Crystal	Space group	System	Method	Remark	Smallest-magnitude principal component of the indium-115 hyperfine interaction [MHz]	Intermediate-magnitude principal value of the ¹¹⁵In hyperfine tensor [MHz]	A(¹¹⁵In) principal value (largest in magnitude) [MHz]
bixbyite In2O3	Ia-3	N_O-N_O complex, charge +3, spin 1/2, about C1 symmetry, nucleus: In with 5 O at 2.09 to 2.20 Å and 1 N at 2.45 Å, 3.25 Å from the atom with the most spin	HSE06 hybrid DFT	the isotropic part lacks core polarization	133	135	185
InGaZnO4	P2/m	S_O, Ga and Zn ordered in rows, charge +3, spin 1/2, on the O site with 3 In and 1 Zn at a mean 2.12 Å, about C1 symmetry, nucleus: In with 6 O at 2.14 to 2.23 Å, 4.22 Å from the atom with the most spin	HSE06 hybrid DFT	this charge is never the stable one; the isotropic part lacks core polarization	-6.52	-7.84	16.0